We ran HSE12s on the (010) face of gadolinium scandate (P2₁/m) (7.7 Å thin film) and found that its electron affinity (EA) is 1.15 eV.

We ran DFT-PBEsol on the (112̄0) face of Br6 Pb1 Rb1 Tl1 (P312) (3.8 Å thin film) and found that its electron affinity (EA) is 4.53 eV.

When the (100) face of cesium tetrafluoroantimonate(III) (C2) (15.1 Å thin film) is calculated with DFT-PBEsol, the electron affinity (EA) is 2.40 eV.

When a sheet of Li2HfCl6 (R-3) (1 layer) is calculated with r²SCAN+D3(BJ), the electron affinity (EA) is 3.75 eV.

When the (100) surface of RbIn4I5 (I4/m) (10.9 Å film) is calculated with HISS, the electron affinity (EA) is 2.51 eV.

When a two-dimensional crystal of silicon phosphide (R3̄m) (3-layer-thick film) is calculated with DFT (LDA), the electron affinity (EA) is 4.55 eV.

We ran hybrid DFT (HSE06) on a (010)-oriented slab of As2 Ga3 P1 (approximately 10 Å in thickness, {10-10}-oriented with respect to the parent hexagonal axes) and found that its electron affinity (EA) is 3.62 eV.

We ran hybrid DFT (HSE06) on a (110)-oriented slab of cadmium oxide (ca. 11 Å thick) (remark: doubtful: this k-mesh is coarse for a metal) and found that its electron affinity (EA) is 4.12 eV.

When a two-dimensional crystal of Cd1 Cl2 S1 Sn1 (Cmcm) (thickness 1 layer) is calculated with rVV10, the electron affinity (EA) is 3.43 eV.

We ran HSE06+D3 on a sheet of HfZrTiS6 (Cm) (2 layers) and found that its electron affinity (EA) is 5.33 eV.

When the (010) surface of BaCaSn (Pnma) (10.5 Å film) is calculated with r²SCAN+SOC, the electron affinity (EA) is 2.32 eV.

We ran DFT (r2SCAN) on the (010) surface of Na4TlI5 (Immm) (9.9 Å film) and found that its electron affinity (EA) is 2.17 eV.

We ran hybrid DFT (HSE06) on the (112̄0) face of hafnium(IV) nitride (R3̄m) (6.8 Å thin film) and found that its electron affinity (EA) is 2.07 eV.

We ran HISS on the (100) face of Ag1 Ga1 O4 Zn2 (I4̄2m) (4.8 Å thin film) and found that its electron affinity (EA) is 5.03 eV.

When a (010)-oriented slab of copper indium sulfide (approximately 8 Å thick, indexed in the unit cell of the ordered structure) is calculated with DFT (r2SCAN), the electron affinity (EA) is 4.26 eV.

When the (010) face of Ag1 Ga1 S3 Zn1 (Cm) (3.8 Å thin film) is calculated with DFT (r2SCAN), the electron affinity (EA) is 3.39 eV.

When the (110) face of cubic double perovskite BYNO (11.9 Å thin film) is calculated with DFT-PBEsol, the electron affinity (EA) is 2.68 eV.

We ran DFT (LDA) on the (110) face of Au1 I4 K5 (I4/mmm) (13.9 Å thin film) and found that its electron affinity (EA) is 2.24 eV.

When the (010) face of zinc metastannate (Pnc2) (7.8 Å thin film) is calculated with HISS, the electron affinity (EA) is 3.80 eV.

We ran DFT-PBEsol on the (010) surface of Mg2Zn2Se3Te (Cm) (4.2 Å film) and found that its electron affinity (EA) is 3.25 eV.

When the (100) face of Cl2 Cs2 F4 Pt1 (I4/mmm) (7.0 Å thin film) is calculated with DFT (LDA), the electron affinity (EA) is 4.60 eV.

When the (100) surface of KCO2H (Cmcm) (11.7 Å film) is calculated with BLYP, the electron affinity (EA) is 2.18 eV.

When the (010) face of scandium(III) telluride (C2/m) (6.1 Å thin film) is calculated with DFT (r2SCAN), the electron affinity (EA) is 4.14 eV.

We ran r²SCAN+SOC on the (001) face of Cl2 N2 O4 Pd1 Rb2 (Cmce) (11.6 Å thin film) and found that its electron affinity (EA) is 3.87 eV.

When the (112̄0) face of Hg3 S2 Se1 (P3m1) (4.2 Å thin film) is calculated with DFT (r2SCAN), the electron affinity (EA) is 4.25 eV.

When the (100) surface of NaHgPS4 (I-4) (9.5 Å film) is calculated with DFT-PBEsol (remark: doubtful: the cells may differ in a second way, such as a distortion that only some of them made, so their differences needn't come from the stated change), the electron affinity (EA) is 3.31 eV.

When the (001) face of Ba2 N3 Ta1 (C2/c) (19.7 Å thin film) is calculated with DFT-PBEsol, the electron affinity (EA) is 1.90 eV.

We ran rMS-RPBEl on a sheet of WSSe (Pnma) (2 layers) and found that its electron affinity (EA) is 3.53 eV.

When the (010) face of Br4 Hg1 Ti2 (C2/m) (5.2 Å thin film) is calculated with HISS, the electron affinity (EA) is 2.96 eV.

We ran DFT (r2SCAN) on a two-dimensional crystal of ordered MoS₀.₅Se₀.₅Te (C2/m) (2-layer-thick film) and found that its electron affinity (EA) is 3.43 eV.

We ran hybrid DFT (HSE06) on the (001) face of Ir1 O4 Sc1 (P2₁/c) (7.0 Å thin film) and found that its electron affinity (EA) is 5.88 eV.

When the (010) surface of MgMnBi2S4Cl2 (C2/m) (7.7 Å film) is calculated with DFT-PBEsol (remark: not the ground state), the electron affinity (EA) is 4.17 eV.